DFT results

gas-phase reaction Ir(thd)(C2H4)2 → Ir(C2H4)2 + thd, thd: 2,2,6,6-tetramethyl-3,5-heptanedionato
functional: PBE0-D3(BJ)
remark: not checked against measurements
bond-breaking enthalpy at 298 K: 371.3 kJ/mol
reaction entropy ΔSr (298 K, 1 bar): 239 J/(mol K)

gas-phase reaction FeCpI(CO)2 → FeI(CO)2 + Cp
functional: ωB97M-V//PBE0-D3(BJ)
remark: not checked against measurements; unsure, as CCSD(T) disagrees; a ground state's spin is unsure
bond-breaking enthalpy at 298 K: 278.9 kJ/mol
reaction Gibbs energy, ΔrG, at T = 298 K and p = 1 bar: 207 kJ/mol
reaction Gibbs energy, ΔrG, at T = 500 K and p = 1 bar: 159 kJ/mol
reaction Gibbs energy, ΔrG, at T = 700 K and p = 1 bar: 111 kJ/mol

the gas-phase reaction TiCl2(OH)2 → TiCl(OH)2 + Cl
functional: ωB97M-V//PBE0-D3(BJ)
bond-breaking enthalpy at 298 K: 377.0 kJ/mol
reaction Gibbs energy, ΔrG, at T = 298 K and p = 1 bar: 336 kJ/mol
reaction Gibbs energy, ΔrG, at T = 500 K and p = 1 bar: 307 kJ/mol
reaction Gibbs energy, ΔrG, at T = 700 K and p = 1 bar: 279 kJ/mol

gas-phase reaction Ti(NHMe)(OMe)3 → Ti(OMe)3 + NHMe
functional: PBE0-D3(BJ)
remark: not checked against measurements
bond-breaking enthalpy at 298 K: 299.1 kJ/mol
reaction entropy ΔSr (298 K, 1 bar): 199 J/(mol K)